Computed values

Calculations on Hf2SnTe2 (R-3m) with r²SCAN+rVV10 yield a transport spin polarization (negative if minority spins dominate) of 0.0 %.

With r²SCAN+rVV10, we obtain for CaTl5PbH (P4/nmm) a transport spin polarization (negative if minority spins dominate) of 0.0 %, an RMS Fermi velocity vF,rms of 7.59 10⁵ m/s, a ħω_p (minimum over directions) of 1.40 eV, a ρλ product of 19.4 10⁻¹⁶ Ω m², a ρ0λ along the optimal transport axis of 13.7 10⁻¹⁶ Ω m² and a ρ0λ along the worst transport axis of 114.8 10⁻¹⁶ Ω m².

Calculations on LaCuP2 (I4/mmm) with r²SCAN+rVV10 yield a transport spin polarization (negative if minority spins dominate) of 0.0 %, an RMS Fermi velocity vF,rms of 8.77 10⁵ m/s, a ħω_p (minimum over directions) of 1.00 eV, a ρλ product of 21.4 10⁻¹⁶ Ω m², a ρ0λ along the optimal transport axis of 14.6 10⁻¹⁶ Ω m² and a ρ0λ along the worst transport axis of 363.8 10⁻¹⁶ Ω m².

With r²SCAN+rVV10, we obtain for Ba3SrIrPt3 (P63/mmc) a transport spin polarization (negative if minority spins dominate) of 0.0 %, an RMS Fermi velocity vF,rms of 5.54 10⁵ m/s, a ħω_p (minimum over directions) of 1.49 eV, a ρλ product of 44.5 10⁻¹⁶ Ω m², a ρ0λ along the optimal transport axis of 22.4 10⁻¹⁶ Ω m² and a ρ0λ along the worst transport axis of 88.2 10⁻¹⁶ Ω m².